DFT results

crystal	space group	case	functional	remark	result
bare W(110)	-	reaction [C5H7O2]* + MoOCl4 → Cl* + [C5H7O2]MoOCl3* at a full inhibitor layer of acetylacetone (enol) (bound by Hacac → C5H7O2* + ½ H2; 2.7 per nm²), 1.48 nm² cell, gas at 10 Pa	transition-state theory on rev-vdW-DF2//r2SCAN+rVV10	not checked against measurements; each molecule is taken to wait as the bound ion; from a constrained structure, not a true saddle; other bonds change too; the adsorbed precursor is ionized, so this holds only at about one per cell; the product can fall back, so it assumes a further step that takes 1 s; the top may be a constrained point on the way into the layer; with estimated vibrations	log10 of the net rate per site in s⁻¹ at 250 °C, ignoring competing reactions -4.7; log10 of the net rate per site in s⁻¹ at 400 °C, ignoring competing reactions -6.6; log10 of the net rate per site in s⁻¹ at 550 °C, ignoring competing reactions -8.0
Y- and Ta-codoped o-ZrO2 (Pca2₁), Y at 6.25% and Ta at 6.25% of the cation sublattice	-	cell relaxed to zero stress, single Zr28Y2Ta2O64 SQS, all units switched together through Pbcm, oxygen penetrating the cation planes	PBEsol	the same calculation in r2SCAN+rVV10 missed its lab check; real films switch at far lower fields	homogeneous-switching coercive field from the path's steepest slope, forward 14.6 MV/cm; intrinsic coercive field from the maximum slope of the switching path, backward 14.8 MV/cm
In-Ga-Zn oxide (amorphous, 1:1:4 metal atomic ratio)	-	O atom (bonded to 1 In and 2 Zn; to 1 In and 3 Zn without the defect; 1.64 Å from the defect) at interstitial H (charge +1; as a hydroxyl; nearest metals Zn at 2.4 Å, Zn at 2.4 Å, Zn at 2.5 Å, Zn at 2.7 Å and Zn at 2.8 Å)	LAK on r2SCAN geometries	such values missed their lab check; a learned potential made the glass; the sign means little, as η is near 1	¹⁷O quadrupole coupling constant (C_Q) -3.89 MHz
a single Rh adatom on bare InP(110)	-	including any reaction with the surface	r2SCAN+rVV10	this method missed its lab check; it reacts with the surface, and a lower structure may well be missing	adatom binding energy E_b, free-atom reference (positive = bound) 4.28 eV
Mg on Ga's site with added H near the interface of amorphous HfO2 on amorphous InGa3Zn2O8	-	2.9 Å into the amorphous InGa3Zn2O8 from interface 1	TASK	one site in one model; shallow levels aren't counted	stable defect charge at E_F − E_V = 0, with E_V that of a-InGa3Zn2O8 2 e; thermodynamically stable charge state for E_F at the a-InGa3Zn2O8 CBM 0.00 e
(0001)-oriented crystalline SiO2 (α-quartz) with 9.7 geminal surface hydroxyls per nm²	-	Zr atom (in C8H25N4Zr; bonded to 4 N, and to O of the surface) of reacted Zr(NMe2)4 (turned into C8H25N4Zr (with H from the slab, on O)), surface coverage 0.70 nm⁻²	HSE06 ΔSCF on r2SCAN+rVV10 geometries	its lab check passed, but had no case like this; its calibration, in a metal, may not carry over; other products may be lower; less sure for a transition metal in a compound	Zr 3d5/2 core ionization energy (relative to the vacuum level of the surface with no adsorbate, calibrated using one experimental peak) 185.61 eV
7-layer stack of BN in Ab Bc Ca Ab Bc Ca Ab stacking	-	site letters run upward through the stack, cations lowercase and anions uppercase	rev-vdW-DF2	not checked against measurements	unit-cell parameter frozen at the single-layer value 2.509 Å; interlayer E_bind (per interface) 21.47 meV Å⁻²; out-of-plane potential difference (top minus bottom, in vacuum) 842.7 mV; vertical electric polarisation P_2D (upwards taken as positive) 7.461 pC/m
zinc-blende GaSb	F-43m	Zn on Ga's site	HSE06	not checked against measurements	highest stable charge q 0.00 e; minimum stable charge q_min -1 e
gas-phase dissociative ionization e⁻ + SiMe3Et → SiMe3⁺ + C2H5 + 2 e⁻	-	-	PBE0-D3(BJ)//ωB97X-D3(BJ)	not checked against measurements	thermodynamic threshold energy at 0 K 9.81 eV
NiAl	Pm-3m	interstitial N, under 1 bar each of NH3 and H2, if no compound forms	RPBE on rescaled r2SCAN geometries	not checked against measurements	log10 of the nitrogen solubility (atoms per host atom) at 100 °C -30.4; log10 of the nitrogen solubility (atoms per host atom) at 400 °C -16.1; log10 of the nitrogen solubility (atoms per host atom) at 800 °C -9.3
gaseous RhOF	-	name: fluorooxorhodium	ωB97M-V//ωB97X-D3(BJ)	-	Rh 4d character of the excess-electron orbital in the relaxed anion 41 %; Rh 5s character of the excess-electron orbital in the relaxed anion 39 %; O 2p character of the excess-electron orbital in the relaxed anion 15 %; rms radius of the added electron's orbital at the anion equilibrium geometry 1.5 Å
the reaction RhCp(CO)* → Rh(CO)* + (Cp)* on Rh(111)	-	-	harmonic transition-state theory on RPBE//rev-vdW-DF2	DFT didn't follow the whole path	log10(k_1/s⁻¹), forward step, T = 200 °C 9.3; log10(k_1/s⁻¹), forward step, T = 300 °C 10.0; log10(k_1/s⁻¹), forward step, T = 400 °C 10.5; common logarithm of the rate constant of the back reaction in s⁻¹ per site, at 300 °C and unit coverages 8.2
interstitial H in amorphous In-Ga-Zn oxide (In:Ga:Zn = 2:3:1)	-	charge -1, with H bonded to In at 1.82 Å, Ga at 1.85 Å, and 2.43 Å from the nearest O	r2SCAN	a learned potential made the glass; this method's wavenumbers just missed their lab check	maximum harmonic vibrational wavenumber of H 1567 1/cm; QTAIM charge of H -0.47 e
SiH3(NEt2) adsorbed on hydroxylated monoclinic ZrO2(-111), with 4.5 bridging OH per nm²	-	not dissociated, surface concentration 0.75E14 cm-2	r2SCAN+rVV10	a bond of the surface opens	shortest bond length between an N atom of the adsorbate and an Zr atom of the surface 2.53 Å; shortest bond length between an H atom of the adsorbate and an Zr atom of the surface 2.01 Å; shortest bond length between an Si atom of the adsorbate and an O atom of the surface 1.79 Å; largest Δr(Si–H) upon adsorption 0.215 Å; largest Δr(Si–N) upon adsorption 0.153 Å; largest Δr(C–N) upon adsorption 0.024 Å
Au segregated at the Σ9 (221)[1-10] symmetric tilt grain boundary in fcc Cu	-	one segregated atom for every 0.77 nm² of boundary	RPBE	the same calculation in r2SCAN missed its lab check	E_seg,min (from a bulk Cu substitutional site, negative if bound) -0.17 eV
bare Co(0001)	-	reaction HfCp(OMe)3 → C8H13HfO3* + H* (by C-H scission; HfCp(OMe)3 = (cyclopentadienyl)trimethoxohafnium), 0.84 nm² cell	r2SCAN+rVV10	not checked against measurements	reaction energy before product desorption, relative to the separated reactants, with the surface annealed -2.12 eV
Al(CH3)2I on Mo(111)	-	-	detailed balance with unit sticking on r2SCAN+rVV10//rev-vdW-DF2	the same calculation in rev-vdW-DF2 missed its lab check on binding energies; some starts fell apart, so it may be short-lived	log10 of the rate constant for desorption in s⁻¹ at 200 °C -23.6; log10 of the rate constant for desorption in s⁻¹ at 300 °C -16.3; log10 of the rate constant for desorption in s⁻¹ at 400 °C -11.1
nickel phosphide Ni12P5	I4/m	r2SCAN-relaxed structure	PBEsol	-	ρλ along the a axis at constant λ 18.6 ×10⁻¹⁶ Ω m²; ρ₀λ product along c (constant mean free path approximation) 11.2 ×10⁻¹⁶ Ω m²; ρ×λ figure of merit (constant mean free path, from the isotropic average of the conductivity tensor) 15.3 ×10⁻¹⁶ Ω m²
β-Si3N4(0001) surface terminated with 6.0 NH2 and 6.0 NH per nm²	-	band of the Mo-N stretch of N bonded to Mo and Si (mixed with the twist of NH2 bonded to two Si; Si-N stretch of N bonded to Mo and Si; one mode per cell) at the reacting site before the step N-MoF5* + N2H4 → N-MoF4(NHNH2)* + HF (earlier: MoF6 binds at N-H and loses F as HF; one surface proton had also moved), 1.5 nm² supercell	rev-vdW-DF2	-	mean bond length ⟨r⟩ of the stretching bonds 1.783 Å
Si(100)-(2×1):H with one H bonded to each Si of every dimer	-	band of the antisymmetric Mo-Cl stretch of Cl bonded to Mo (the higher in wavenumber of 2 such; one mode per cell) at the reacting site after the step Si-H* + MoCl5 → Si-MoCl4* + HCl, 1.2 nm² supercell	r2SCAN+rVV10	not checked against measurements; this method's intensities are noisy on Si and Ge, and weak ones by twofold or more; the product may have lower forms	infrared band strength per cell for out-of-plane polarisation 6.7 km/mol
amorphous In-Ga-Zn oxide (In:Ga:Zn = 1:4:1)	-	Ga atom (bonded to 4 O; 2.75 Å from the defect) at interstitial H (charge -1; as a hydroxyl; nearest metals Ga at 2.4 Å, In at 2.4 Å, Ga at 2.6 Å, Ga at 2.7 Å and Ga at 3.3 Å)	r2SCAN	not checked against measurements; a learned potential made the glass; metals trap two of the electrons, and in HSE06 such forms are almost never as stable as charge +1; includes a lasting rearrangement of the glass; without the cell's charged background, about 0.2 eV higher per unit of positive charge; with the core hole its sign may differ	Ga 1s XPS binding energy shift (initial-state approximation) referenced to the mean of all Ga sites in the defect-free film -0.25 eV; Ga 1s binding energy shift in the initial-state approximation, relative to the same atom without the defect 0.14 eV
reaction Ta(N(CH3)2)* → Ta* + N(CH3)2* on N-terminated ε-TaN(10-11)	-	-	RPBE//rev-vdW-DF2	this method puts whole depositions too far uphill	energy change of the surface reaction, each species adsorbed on its own 0.77 eV
wet-etch reaction in which liquid water breaks the Ge-Ge bond of germanium modeled as a GeH(GeH3)(OH)-GeH3 cluster	-	microsolvated by 3 additional waters, in pure water, direct adduct-free channel	ωB97M-V/C-PCM//B3LYP-D4	this method missed its lab check; ωB97M-V's barriers for Ge and SiGe are far above those from measured etch rates	ΔG‡ at 25 °C (maximum rise in G from the reactants or any prior minimum) 151.2 kJ/mol; base-10 logarithm of the per-bond Eyring rate (s⁻¹) in neat water at 25 °C -13.7
Sc-substituted m-phase Hf0.5Zr0.5O2 (P21/c) with a Sc cation fraction of 6.25% and a compensating O-vacancy fraction of 1.56%	-	zero stress, one Hf15Zr15Sc2O63 special quasirandom structure (SQS)	r2SCAN+rVV10	-	volumetric mass density 7.703 g/cm³; effective polar phonon frequency 349 1/cm
process CHF2CF2CH2F(g) + e⁻ → CHF2CFCH2F(g) + F⁺(g) + 2e⁻	-	parent molecule: 1,1,2,2,3-pentafluoropropane	B2GP-PLYP-D3(BJ)//ωB97X-D3(BJ)	this method's mean absolute error is over its lab check's limit	thermodynamic threshold energy at 0 K 22.30 eV
amorphous HfO2 with 6.7 F per nm²	-	surface Hf atom (bonded to 3 O and 3 F, and to O of the adsorbate; 2.5 Å below the adsorbate-free surface's top heavy atom) beside reacted acetic acid (split into C2H3O2 (on Hf) and H (on O)), coverage 0.84 per nm²	HSE06 ΔSCF on r2SCAN+rVV10 geometries	its lab check passed, but had no case like this; one small patch, and a learned potential made the glass; the surface is metastable, as it has a lower form; other products may be lower; less sure for a transition metal in a compound	Hf 4f7/2 core-level shift with respect to the substrate line 1.04 eV
free-standing rock-salt (Fm-3m) MgO(110) slab with 10 cation layers	-	double-sided adsorption, 2 NH3 per side per (2×2) cell of 50 Å²	PBEsol on r2SCAN+rVV10 geometries	not checked against measurements; sensitive to the arrangement of H	absolute difference in E_vac between the top and bottom surfaces 0.01 eV
bare α-MoO3(010)	-	recoil ejection of O from the surface, kick along the outward normal to the O atom, which has 1 O-Mo bond to the surface and is outermost, 1.29 nm² cell at 0 K	r2SCAN	-	length of the O-Mo bond anchoring it to the surface prior to recoil 1.69 Å; q(O) of the kicked atom (Bader partitioning, before recoil) -0.60 e; pre-recoil average Bader net charge of the molybdenum atoms bonded to it 2.46 e
gas-phase reaction TaCl4(iPr-amd) → TaCl4 + iPr-amd	-	iPr-amd: N,N'-diisopropylacetamidinato	CCSD(T)//PBE0-D3(BJ)	not checked against measurements	bond dissociation energy at 298 K (as an enthalpy) 402.7 kJ/mol
third transition state in the aqueous cleavage of the Si-P bond of SiH2(OH)-PH2 (a cluster model of phosphorus-doped silicon) by OH⁻	-	3 further explicit waters, etchant at 1 mol/L, associative path; at this point: H transfer	ωB97M-V/SMD//B3LYP-D4	-	q_IAO(central Si) 1.35 e; intrinsic atomic orbital (IAO) charge of the departing phosphorus -0.47 e
amorphous Al2O3 with 7.2 OH per nm²	-	trichloro(cyclopentadienyl)hafnium adsorbed, 1.11 nm² cell, gas at 10 Pa	transition-state theory on optB88-vdW//r2SCAN+rVV10	not checked against measurements; includes a surface proton's move; one patch of a glass that a learned potential made; the slab has a lower form	log10 of the equilibrium fractional coverage of the molecular (non-dissociated) precursor state at 250 °C, ignoring its reactions 0.0
gas-phase reaction Sn(iPr)4 → SnH(iPr)3 + propene	-	-	ωB97M(2)//PBE0-D3(BJ)	not checked against measurements	molar enthalpy of reaction, Δ_rH_m, at 298 K 94.1 kJ/mol